{"compound": "amorphous InGaZnO4 (cooled at 3 K/ps)", "system": "O atom (bonded to 2 Ga and 2 Zn at 1.85 to 2.13 Å), defect-free, quenched sample 5", "method": "r2SCAN with semicore states", "remark": "such values missed their lab check; a learned potential made the glass", "¹⁷O quadrupole coupling constant (C_Q) [MHz]": -3.46}